{"compound": "gaseous HfCl3(StBu)", "system": "name: (tert-butanethiolato)trichlorohafnium", "method": "ωB97M-V//ωB97X-D3(BJ)", "remark": "not checked against measurements", "vertical ionization potential [eV]": 9.35, "IE_ad [eV]": 8.93, "VEA [eV]": 0.81, "adiabatic electron affinity (AEA) [eV]": 1.10, "anion vertical electron detachment energy (VEDE) [eV]": 1.71}
{"compound": "gaseous IrH2Cl", "system": "name: chlorodihydridoiridium", "method": "PBE0-D3(BJ)//ωB97X-D3(BJ)", "remark": "not checked against measurements", "vertical ionization potential [eV]": 9.11, "IE_ad [eV]": 9.01, "VEA [eV]": 1.34, "adiabatic electron affinity (AEA) [eV]": 2.46, "anion vertical electron detachment energy (VEDE) [eV]": 2.81}
{"compound": "gaseous Sn(dmamp)2", "system": "name: bis(1-dimethylamino-2-methyl-2-propoxo)tin", "method": "B2GP-PLYP-D3(BJ)//ωB97X-D3(BJ)", "remark": "not checked against measurements", "vertical ionization potential [eV]": 7.11, "IE_ad [eV]": 6.64}
{"compound": "gaseous guan", "system": "name: the neutral radical of the N,N'-diisopropyl-2-dimethylamidoguanidinato ligand", "method": "r2SCAN-D4//ωB97X-D3(BJ)", "remark": "not checked against measurements", "vertical ionization potential [eV]": 7.84, "adiabatic ionization energy (rearranged cation) [eV]": 5.55, "VEA [eV]": 1.64, "anion vertical electron detachment energy (VEDE) [eV]": 2.08}
{"compound": "gaseous LaCl3(OMe2)", "system": "name: trichloro(dimethyl ether)lanthanum", "method": "B2GP-PLYP-D3(BJ)//ωB97X-D3(BJ)", "remark": "not checked against measurements", "vertical ionization potential [eV]": 10.48, "IE_ad [eV]": 9.57, "adiabatic electron affinity (AEA) [eV]": 0.61, "anion vertical electron detachment energy (VEDE) [eV]": 1.19}
{"compound": "gaseous AlH(NHMe)", "system": "name: hydrido(methylamido)aluminium", "method": "B2GP-PLYP-D3(BJ)//ωB97X-D3(BJ)", "remark": "not checked against measurements", "vertical ionization potential [eV]": 7.58, "IE_ad [eV]": 6.70, "VEA [eV]": 0.54, "adiabatic electron affinity (AEA) [eV]": 0.89, "anion vertical electron detachment energy (VEDE) [eV]": 1.18}
{"compound": "gaseous triazole", "system": "name: 1,2,4-triazole", "method": "B2GP-PLYP-D3(BJ)//ωB97X-D3(BJ)", "vertical ionization potential [eV]": 10.41, "IE_ad [eV]": 9.96}
{"compound": "gaseous GeEt3Cl", "system": "name: chlorotriethylgermane", "method": "PBE0-D3(BJ)//ωB97X-D3(BJ)", "remark": "not checked against measurements", "vertical ionization potential [eV]": 9.35, "IE_ad [eV]": 8.65}
{"compound": "gaseous iPr-fmd", "system": "name: the neutral radical of the N,N'-diisopropylformamidinato ligand", "method": "CCSD(T)//ωB97X-D3(BJ)", "remark": "not checked against measurements", "vertical ionization potential [eV]": 8.94, "adiabatic ionization energy (rearranged cation) [eV]": 5.64, "VEA [eV]": 1.88, "anion vertical electron detachment energy (VEDE) [eV]": 2.14}
{"compound": "gaseous NiF2", "system": "name: nickel difluoride", "method": "B2GP-PLYP-D3(BJ)//ωB97X-D3(BJ)", "remark": "not checked against measurements", "vertical ionization potential [eV]": 12.56, "IE_ad [eV]": 12.34}
{"compound": "gaseous YH(vinyl)2", "system": "name: hydridodivinylyttrium", "method": "B2GP-PLYP-D3(BJ)//ωB97X-D3(BJ)", "remark": "not checked against measurements", "vertical ionization potential [eV]": 8.83, "adiabatic ionization energy (rearranged cation) [eV]": 5.50, "VEA [eV]": 0.22, "adiabatic electron affinity (AEA) [eV]": 0.50, "anion vertical electron detachment energy (VEDE) [eV]": 0.69}
{"compound": "gaseous GaS", "system": "name: gallium monosulfide", "method": "CCSD(T)//ωB97X-D3(BJ)", "remark": "not checked against measurements", "vertical ionization potential [eV]": 9.40, "IE_ad [eV]": 8.92, "VEA [eV]": 2.73, "anion vertical electron detachment energy (VEDE) [eV]": 2.77}
{"compound": "gaseous Ti(NMe2)(OH)2", "system": "name: (dimethylamido)dihydroxotitanium", "method": "r2SCAN-D4//ωB97X-D3(BJ)", "remark": "not checked against measurements", "vertical ionization potential [eV]": 6.47, "IE_ad [eV]": 6.35}
{"compound": "gaseous BCl3", "system": "name: boron trichloride", "method": "B2GP-PLYP-D3(BJ)//ωB97X-D3(BJ)", "vertical ionization potential [eV]": 11.54, "IE_ad [eV]": 11.40}
{"compound": "gaseous MoCp2(NH2)2", "system": "name: diamidobis(cyclopentadienyl)molybdenum", "method": "PBE0-D3(BJ)//ωB97X-D3(BJ)", "remark": "not checked against measurements", "vertical ionization potential [eV]": 6.19, "adiabatic ionization energy (rearranged cation) [eV]": 5.77}
{"compound": "gaseous CrS2", "system": "name: chromium disulfide", "method": "ωB97M-V//ωB97X-D3(BJ)", "remark": "not checked against measurements; spin-contaminated", "vertical ionization potential [eV]": 8.69, "anion vertical electron detachment energy (VEDE) [eV]": 3.67}
{"compound": "gaseous SnF4(thf)", "system": "name: tetrafluoro(tetrahydrofuran)tin", "method": "B2GP-PLYP-D3(BJ)//ωB97X-D3(BJ)", "remark": "not checked against measurements", "vertical ionization potential [eV]": 11.63, "adiabatic ionization potential (cation consists of loosely bound fragments) [eV]": 10.16, "VEA [eV]": 0.29, "adiabatic EA (anion relaxes to weakly associated fragments) [eV]": 1.70, "VDE of the anionic complex of weakly interacting fragments [eV]": 4.31}
{"compound": "gaseous Sb(CF3)", "system": "name: (trifluoromethyl)antimony", "method": "ωB97M-V//ωB97X-D3(BJ)", "remark": "not checked against measurements", "vertical ionization potential [eV]": 9.00, "IE_ad [eV]": 8.98, "VEA [eV]": 1.77, "adiabatic electron affinity (AEA) [eV]": 1.87, "anion vertical electron detachment energy (VEDE) [eV]": 1.93}
{"compound": "gaseous PbF2", "system": "name: lead difluoride", "method": "ωB97M-V//ωB97X-D3(BJ)", "remark": "not checked against measurements", "vertical ionization potential [eV]": 11.65, "IE_ad [eV]": 11.43, "VEA [eV]": 1.11, "adiabatic electron affinity (AEA) [eV]": 1.27, "anion vertical electron detachment energy (VEDE) [eV]": 1.43}
{"compound": "gaseous IrBr3", "system": "name: iridium tribromide", "method": "B2GP-PLYP-D3(BJ)//ωB97X-D3(BJ)", "remark": "not checked against measurements", "vertical ionization potential [eV]": 8.98, "VEA [eV]": 3.13}
{"compound": "gaseous Ru(CO)4(PF3)", "system": "name: tetracarbonyl(trifluorophosphine)ruthenium", "method": "B2GP-PLYP-D3(BJ)//ωB97X-D3(BJ)", "remark": "not checked against measurements", "vertical ionization potential [eV]": 8.74, "IE_ad [eV]": 7.84, "adiabatic electron affinity (AEA) [eV]": 0.85, "anion vertical electron detachment energy (VEDE) [eV]": 2.22}
{"compound": "gaseous SiF2(OEt)", "system": "name: ethoxodifluorosilicon", "method": "B2GP-PLYP-D3(BJ)//ωB97X-D3(BJ)", "remark": "not checked against measurements", "vertical ionization potential [eV]": 9.24, "IE_ad [eV]": 7.66, "VEA [eV]": 1.06, "adiabatic electron affinity (AEA) [eV]": 1.94, "anion vertical electron detachment energy (VEDE) [eV]": 2.85}
{"compound": "gaseous BH(OiPr)", "system": "name: hydrido(isopropoxo)boron", "method": "r2SCAN-D4//ωB97X-D3(BJ)", "remark": "not checked against measurements", "vertical ionization potential [eV]": 7.85, "IE_ad [eV]": 6.15, "adiabatic electron affinity (AEA) [eV]": -0.04, "anion vertical electron detachment energy (VEDE) [eV]": 0.23}
{"compound": "gaseous Sr(C5Me5)2", "system": "name: bis(pentamethylcyclopentadienyl)strontium", "method": "r2SCAN-D4//ωB97X-D3(BJ)", "remark": "not checked against measurements", "vertical ionization potential [eV]": 6.15, "IE_ad [eV]": 6.17, "VEA [eV]": 0.23}